Q: What does MACE-MPA-0 (machine-learned potential) give for Ir6PtNi (P-6m2)?
A: The shear modulus (VRH average) is 119.1 GPa, the aggregate Young's modulus Y (VRH) is 318.4 GPa, the C<sub>11</sub> is 561.9 GPa, the C<sub>12</sub> is 251.6 GPa, the C<sub>13</sub> is 223.1 GPa and the C<sub>33</sub> is 440.2 GPa.